DFT-PBEsol predicts that a neutral carbon self-interstitial (C_i) in HgTi2C2 [P4mm] (supercell of 40 atoms) has a DOS near E_F (about ±0.4 eV) of 0.338 states/eV per atom.
PET-OMat-S (machine-learned potential) predicts that a bismuth-on-selenium substitution (Bi_Se) in NbTaSe2Te2 [P-6m2] (on 1 of 8 sublattice sites) (remark: doubtful: it includes the strain energy of another functional's geometry) has an energy of substitution of 2.0 eV.
r2SCAN+rVV10 predicts that the (111) surface of L12 AgPt3 [Pm-3m] (9.1 Å film) has a work function Φ of 5.4 eV.
DFT (LDA) predicts that ordered Cd0.8Zn0.2Te (1 0 0) [Imm2] (6.9 Å thick film) (remark: doubtful: it includes the strain energy of another functional's geometry) has a surface energy per unit area of 0.4 J/m².
DFT-PBEsol predicts that Ga2NP (1 0 0) [Pmn2_1] (5.2 Å thick film) has a surface energy per unit area of 0.8 J/m².
DFT (LDA) predicts that a neutral Si-on-In antisite in In2Si2O7 [C2/m] (33-atom cell, from the pure elements) (remark: doubtful: it includes the strain energy of another functional's geometry) has an E_form of 0.1 eV.
DFT-PBEsol predicts that Al substituting for Si in VPtSi [F-43m] (12.5% Al) has a DOS near E_F (about ±0.4 eV) of 0.778 states/eV per atom, a DOS spin polarization near E_F of 79.98 %, a cell spin magnetic moment of 6.943 μB and a maximum spin magnetic moment on a single atom of 1.122 μB.
DFT-PBE gives SiPb (10-10) [P6_3mc] (15.3 Å thick film) a surface energy per unit area of 0.5 J/m².